DFT results

[r²SCAN+rVV10] α-cristobalite SiO2(101) with 4.9 NH2 per nm², band of the antisymmetric N-H stretch of weakly hydrogen-bonded NH2 bonded to Si (3 modes per cell) at the reacting site before the step N-H* + Hf(NEtMe)4 → N-Hf(NEtMe)3* + HNEtMe, 1.6 nm² cell (remark: not checked against measurements; one of several forms of this termination): infrared intensity (per cell, field normal to the surface) = 16 km/mol
[rev-vdW-DF2] H-terminated Si(111) (apart from the reaction site), band of the Si-Ge stretch of GeH3 bonded to Si (mixed with the motion of the slab's own bonds; one mode per cell) at the reacting site after the step GeH4(g) → GeH3* + H* (at two neighbouring top atoms (bare Si and bare Si)), slab model with a cell area of 1.2 nm² (remark: not checked against measurements; the product may have lower forms; less sure, as it couples to atoms that were held): infrared intensity (per cell, field normal to the surface) = 0.1 km/mol
[r²SCAN+rVV10] (0001) face of beta-Si3N4 carrying 6.0 NH2 sites and 6.0 NH sites per nm², band of the bend of CH bonded to two C and Hf (mixed with the C-C stretch of CH bonded to two C and Hf; the 3rd highest in wavenumber of 5 such; 6 modes per cell) at the reacting site after the step N-H* + Hf(MeCp)2Me(OMe) → N-Hf(MeCp)2(OMe)* + CH4, slab model with a cell area of 1.5 nm² (remark: not checked against measurements; the product may have lower forms): infrared intensity (per cell, field normal to the surface) = 28 km/mol